formula, space group, case, functional, remark, result
HfSnO₄, Cmmm, "N-for-O substitution (N_{O}) (next to 2 Hf and 1 Sn), 1/16 substitution", DFT-PBE, -, net spin moment of the cell 1 μB
Ta2Co, I4/mcm, under -1% of biaxial strain in the (001) plane, DFT-PBE, -, density of states within about 0.4 eV of the Fermi level 0.919 states/eV per atom
Ni₂SbTe₂, P6₃/mmc, "2D sheet, layer count 1", r2SCAN+rVV10, -, work function 4.88 eV
LaZn₅, P6/mmm, -, DFT-PBE, -, calculated band gap 0.00 eV
ordered LiMgAs₀.₇₅P₀.₂₅, P-43m, -, DFT-PBEsol, -, energy of formation -0.74 eV/atom
Y2Ga2AlInN6, P1, -, PET-MAD-S 1.6+D3(BJ) (machine-learned potential), -, volume 13.6 Å³/atom
IrAsI, -, 2D sheet, DFT (LDA), doubtful, work function 4.87 eV
Fe, Fm-3m, -, DFT (LDA), doubtful, density of states within about 0.2 eV of the Fermi level 1.546 states/eV per atom; mean Fermi velocity 3.906 10⁵ m/s